Mn1 Si2 V5 in P-4m2, nickel at the silicon position (Ni_Si), 1 out of 8
functional: BEEF-vdW
density of states within about 0.4 eV of the Fermi level: 0.972 states/eV per atom

ordered PtGe0.5Si0.5 in Pmma
functional: MS2
density of states within about 0.4 eV of the Fermi level: 0.173 states/eV per atom

Co1 Ge4 La2 Pd3 in P4mm, yttrium at the lanthanum position (YLa) (18-fold site), 1 out of 8
functional: DFT-PBEsol
density of states within about 0.4 eV of the Fermi level: 0.642 states/eV per atom

YSc4Pd5 in P4/mmm
functional: DFT-PBEsol
density of states within about 0.4 eV of the Fermi level: 0.685 states/eV per atom

Fe1 Nb2 V3 in R-3m
functional: MS-B86bl
density of states within about 0.4 eV of the Fermi level: 0.999 states/eV per atom

C4 N4 Ta1 Zr7 in Pm, molybdenum at the zirconium position (MoZr) (site 3 of 7), 1 out of 21
functional: DFT-HSE06
density of states within about 0.4 eV of the Fermi level: 0.231 states/eV per atom

SnSi7C2 in Cm
functional: DFT-HSE06
density of states within about 0.4 eV of the Fermi level: 0.017 states/eV per atom

S7 Se1 Sn3 Ta1 in P3m1, antimony at the tantalum position (SbTa), 1 out of 4
functional: rev-vdW-DF2
density of states within about 0.4 eV of the Fermi level: 0.157 states/eV per atom